Compound, Case, Functional, Remark, Result
a-Al2SiO5, "reaction Si-O + H2O → Si-OH + H-O of one molecule with one Si-O bond, at one 1.61 Å bond picked for a low transition state, with the attacked Si bonded to 4 O, and the leaving O to 1 Si and 1 Al at an angle of 122° to the bond", PBE0-D3(BJ) on r²SCAN+rVV10 geometries, "barely checked against measurements; a learned potential made the glass; other bonds change too; probably about 0.2 eV too low, to judge by coupled cluster on molecules; the search is unsure in glasses with a metal; the attacked bond doesn't fully break", relative TS energy ΔETS (w.r.t. the gas-phase reactant and guest-free glass) -0.33 eV
bare Ru(0001) surface, "reaction Ru(C6H6)(chd) → C12H13Ru* + H* (by C-H scission; Ru(C6H6)(chd) = (benzene)(1,3-cyclohexadiene)ruthenium) at a full inhibitor layer of bis(dimethylamino)dimethylsilane (bound by SiMe2(NMe2)2 → SiC6H17N2* + ½ H2; 1.9 per nm²), less one molecule per cell,, 1.57 nm² cell", rev-vdW-DF2//r²SCAN+rVV10, not checked against measurements; a higher saddle may lie on the way, "TS energy relative to separated reactants -1.43 eV; activation energy from the adsorbed state 0.20 eV; TS energy on the inhibited surface relative to that on the uninhibited surface, each at its best site 1.19 eV"
amorphous SiO2 with 4.1 OH per nm², "reaction O-H* + MoCl5 → O-MoCl4* + HCl at a full inhibitor layer of bis(dimethylamino)dimethylsilane (bound by SiMe2(NMe2)2 + H* → SiC4H12N* + C2H7N; 2.1 per nm²), less one molecule per cell,, 1.45 nm² cell", HSE06-D3(BJ)//r²SCAN+rVV10, not checked against measurements; one patch of a glass that a learned potential made; the reference layer relaxed to a lower form; the slab has a lower form, "TS energy relative to separated reactants 0.06 eV; activation energy from the adsorbed state 0.88 eV; TS energy on the inhibited surface relative to that on the uninhibited surface, each at its best site 0.56 eV; adsorbed-product state energy with respect to the isolated reactants -0.51 eV; reaction energy between isolated reactants and isolated products -0.17 eV"
"amorphous Si3N4 film surface with NH2 and NH site densities of 4.3 and 4.3 nm⁻², respectively", "reaction RuO4 → RuO4* (in which the surface's Si-N bond parts) at a full inhibitor layer of 2,2,6,6-tetramethyl-3,5-heptanedione (enol) (bound by Hthd + NH2* → C11H19O2* + NH3; 1.7 per nm²), less one molecule per cell,, 1.16 nm² cell", HSE06-D3(BJ)//r²SCAN+rVV10, "not checked against measurements; from a constrained structure, not a true saddle; its edge-sharing tetrahedra may be unusually reactive; one patch of a glass that a learned potential made; the reference layer relaxed to a lower form; the slab has a lower form", "TS energy relative to separated reactants 3.21 eV; activation energy from the adsorbed state 3.93 eV; TS energy on the inhibited surface relative to that on the uninhibited surface, each at its best site 2.66 eV"
bare TiN(100), "reaction [C4H7O]* + HfCl4 → Cl* + [C4H7O]HfCl3* at a full inhibitor layer of butanal (bound by butanal → C4H7O* + ½ H2; 5.6 per nm²), 1.78 nm² cell", rev-vdW-DF2//r²SCAN+rVV10, "not checked against measurements; from a constrained structure, not a true saddle", TS energy relative to separated reactants 1.05 eV
bare W(110) surface, "reaction Mo(cht)(CO)3 → Mo(cht)(CO)2* + CO* (Mo(cht)(CO)3 = tricarbonyl(cycloheptatriene)molybdenum) at a full inhibitor layer of acetic acid (bound by AcOH → C2H3O2* + ½ H2; 7.4 per nm²), less one molecule per cell,, 1.48 nm² cell", r²SCAN+rVV10, not checked against measurements; a lower path may exist; an unconfirmed saddle, "TS energy relative to separated reactants 1.36 eV; activation energy from the adsorbed state 1.90 eV; TS energy on the inhibited surface relative to that on the uninhibited surface, each at its best site 7.43 eV"
bare Cu(111) surface, "reaction HfCp(NMe2)3 → C11H22HfN3* + H* (by C-H scission; HfCp(NMe2)3 = (cyclopentadienyl)tris(dimethylamido)hafnium) at a full inhibitor layer of ethanethiol (bound by EtSH → C2H5S* + ½ H2; 6.1 per nm²), less one molecule per cell,, 1.48 nm² cell", optB88-vdW//r²SCAN+rVV10, "not checked against measurements; the inhibitors move aside, over an unknown barrier", "TS energy relative to separated reactants 0.76 eV; activation energy from the adsorbed state 1.75 eV; TS energy on the inhibited surface relative to that on the uninhibited surface, each at its best site 1.30 eV"
a-HfO2 with an OH site density of 6.7 sites/nm², "reaction O-[C5H13O2Si]* + Hf(MeCp)2Me(OMe) → O-Hf(MeCp)2(OMe)* + [C5H13O2Si]Me* (Hf(MeCp)2Me(OMe) = methoxo(methyl)bis(methylcyclopentadienyl)hafnium) at a full inhibitor layer of trimethoxy(propyl)silane (bound by Si(nPr)(OMe)3 + H* → SiC5H13O2* + CH4O; 2.5 per nm²), less one molecule per cell,, 1.19 nm² cell", ωB97M-V//r²SCAN+rVV10, not checked against measurements; a spectator ligand has slipped on or left its metal; an unconfirmed saddle; one patch of a glass that a learned potential made, TS energy relative to separated reactants 0.82 eV; activation energy from the adsorbed state 2.09 eV